Calculated properties

| Crystal | Space group | Method | Remark | Mixing enthalpy with respect to F-43m TaIrCu4 and F-43m TaIrNi4 [meV per atom] |
|---|---|---|---|---|
| TaIrCu3Ni | R3m | LDA | doubtful: it includes the strain energy of another functional's geometry | 16.58 |
| TaIrCuNi3 | R3m | LDA | doubtful: it includes the strain energy of another functional's geometry | 10.48 |